Calculated properties

According to r2SCAN+rVV10, a neutral Ni-on-Al antisite defect (8-fold site) in Ru-Ni-Cu-Al compound Ru2NiCuAl2 [P4mm, No. 99] (supercell size: 24 atoms) has a DOS within ~0.4 eV of E_F of 0.837 states/eV per atom. According to HSE06, a neutral Ge vacancy (next to 4 Sn) in ordered Si0.5Ge0.2Sn0.3 [Imm2, No. 44] (supercell size: 30 atoms) has a calculated occupied-unoccupied gap of 0.000 eV. At the PBEsol level, a neutral Sc vacancy in ScNi2Zn [P4/mmm] (32-atom cell) shows a DOS within ~0.4 eV of E_F of 0.467 states/eV per atom. According to PBEsol, a neutral Ta-on-W antisite in TaWMoSi6 [I4mm] (36-atom cell, from the pure elements) has an E_f of -0.19 eV. At the PBEsol level, ordered Rb0.5Na0.5PbAs [P3m1, No. 156] shows a volume of 31.3 Å^3/atom. At the SCAN+rVV10 level, Sc2TeSe [P63/mmc] shows a DOS within ~0.4 eV of E_F of 0.458 states/eV per atom. At the MS0 level, a neutral S-on-Se antisite defect (site 1 of 3) in ordered Pb4SnS2.5Se2.5 [P-1, No. 2] (40-atom supercell, elemental reference states) (remark: doubtful: it includes the strain energy of another functional's geometry) shows an E_f of -0.04 eV. According to HSE06, a (100)-oriented surface of palladium zinc silicide (Pd6ZnSi) [I4/mmm, No. 139] (film thickness 6.1 Å) has a calculated VBM–CBM gap of 0.00 eV. At the PBEsol level, a Ga-for-Pt substitution in Fe-Pt-Ni compound Fe3PtNi4 [I4/mmm, No. 139] (substitution level 1/4) shows an a of 5.035 Å, a c-axis length of 7.153 Å, a ⟨d_NN⟩ (dopant site, 12-fold coordination) of 2.506 Å and a ΔV/V (per-atom volumes) of -0.978 %. At the HSEsol level, a (100)-oriented surface of barium lanthanum oxide (Ba4LaO5) [I4, No. 79] (film thickness 12.8 Å) shows a work function of 2.39 eV. According to vdW-DF-cx, a Cd-for-Zn substitution in zinc manganese oxide (ZnMn3O7) [R-3, No. 148] (substitution level 1/4) (remark: not the ground state; doubtful: it includes the strain energy of another functional's geometry) has a substitutional energy of 1.06 eV. According to HSE06, RbCsH2BrCl3 [C2, No. 5] has a G_VRH of 4.42 GPa, a Young's modulus E in the Hill approximation of 11.61 GPa, a mixing energy relative to CsRbH2Cl4 and CsRbH2Br4 in the I422 structure of -2.965 meV atom⁻¹, a Poisson's ratio from the Hill-averaged bulk and shear moduli of 0.313, a longitudinal sound velocity v_l (polycrystalline) of 2.435 km/s and a transverse wave speed c_T in a polycrystalline solid of 1.270 km/s. At the PBEsol level, a (11-20)-oriented surface of tantalum vanadium oxide (Ta2VO6) [P-31m, No. 162] (film thickness 10.3 Å) shows a work function of 4.36 eV. At the HISS level, an ultrathin sheet of cadmium manganese bromide (CdMn2Br6) shows an ionization potential (IP) of 8.03 eV. According to HISS, indium(II) bromide [Pnna, No. 52] has a calculated VBM–CBM gap of 3.83 eV. According to r2SCAN, lead fluoride (PbF3) [Fm-3m, No. 225] has a volume of 22.7 Å^3/atom. According to HSE06, the Mg-Ga compound Mg7Ga4 [P-6m2, No. 187] has a DOS within ~0.4 eV of E_F of 0.258 states/eV per atom. At the r2SCAN level, Ga substituting for Hg (next to 2 Se and 2 Te) in Cd2Hg2Se3Te [P1] (1 in 8) shows an a of 4.434 Å, a lattice parameter b of 7.646 Å, a c-axis length of 7.654 Å, a ⟨d_NN⟩ (dopant site, 4-fold coordination) of 2.541 Å and a ΔV/V (per-atom volumes) of -0.311 %. According to r2SCAN+D3(BJ), a Cl-for-F substitution (site 1 of 3) in magnesium gold fluoride (MgAu2F8) [C2/m, No. 12] (substitution level 1/24) (remark: doubtful: two programs disagree under rVV10) has a calculated largest spacing between adjacent energy levels near the Fermi level of 1.834 eV and a calculated occupied-unoccupied gap of 1.834 eV. At the PBEsol level, calcium lanthanum indium oxide (CaLa2InO) [P2/m, No. 10] shows an a of 4.847 Å, a lattice parameter b of 5.013 Å and a c-axis length of 5.013 Å. At the PBEsol level, ordered Zr0.25Ti0.75Ge0.75Si1.25 [P2, No. 3] shows a DOS within ~0.4 eV of E_F of 0.372 states/eV per atom. According to r2SCAN+SOC, a Se-for-Te substitution (site 3 of 3) in silver tin telluride (Ag2SnTe3) [Cc, No. 9] (substitution level 1/18) (remark: doubtful: it includes the strain energy of another functional's geometry) has a substitutional energy of -0.20 eV. According to HSE06, a (10-10) film of MgLaPd2Ge2 (about 8 Å thick (on the ordered crystal's own axes), with Pt for the outermost Pd) has a calculated VBM–CBM gap of 0.00 eV. According to PBEsol, manganese nickel antimonide (MnNi6Sb) [P-6m2, No. 187] (remark: not the ground state) has an a of 5.104 Å and a c-axis length of 4.131 Å. At the PBEsol level, a Ba-for-La substitution in lanthanum iridium tin antimonide (La2Ir4Sn3Sb) [C222, No. 21] (substitution level 1/6) shows a DOS within ~0.4 eV of E_F of 0.514 states/eV per atom. According to mBEEF, a (001)-oriented surface of gold oxide (AuO) [C2/c, No. 15] (film thickness 5.1 Å) has an ionization potential (IP) of 6.44 eV. At the rVV10 level, an ultrathin sheet of Pt3Ti2S5Se5 [Cm, No. 8] (1 ML) (remark: doubtful) shows an ionization potential (IP) of 5.92 eV. According to HSE06, a neutral Sn-on-In antisite defect (next to 1 In, 6 Ni and 2 Sn) in Ni-In-Sn compound Ni2InSn [Pmm2, No. 25] (24-atom supercell, elemental reference states) (remark: doubtful: it includes the strain energy of another functional's geometry) has an E_f of -0.07 eV. According to HSE06, a Zn-for-Mg substitution in Ca-Mg-Ni compound Ca2MgNi2 [C2/m, No. 12] (substitution level 1/7) has a DOS within ~0.4 eV of E_F of 0.342 states/eV per atom. At the r2SCAN+rVV10 level, a (11-20)-oriented surface of ordered CrTa0.5Nb0.5C2 [R-3m, No. 166] (film thickness 7.7 Å) shows a magnetization M of 0.58 Bohr magnetons per atom. At the LDA level, a (100)-oriented surface of Nb-W-Mo compound Nb2W3Mo6 [C2/m, No. 12] (film thickness 14.2 Å) (remark: doubtful: it includes the strain energy of another functional's geometry) shows a surface energy per unit area of 3.44 J/m2. According to OFR2, Sn2Pb5S5Se2 [Cm, No. 8] has a calculated occupied-unoccupied gap of 0.186 eV.